Calculated properties

G0W0@ωB97X-D3(BJ)//ωB97X-D3(BJ) predicts that gaseous CF3OCF3 (name: bis(trifluoromethyl) ether) (remark: not checked against measurements) has an IE of occupied level 15, numbered from the top with degenerate levels merged of 39.1 eV.